First-principles data

## TiW2 (space group Fd-3m, no. 227)
BLYP results
DOS within ~0.2 eV of E_F: 0.529 states/eV per atom

## Ta6O (space group C2/m, no. 12), +2.4% isotropic strain within the (001) plane
optB88-vdW results
DOS within ~0.2 eV of E_F: 0.534 states/eV per atom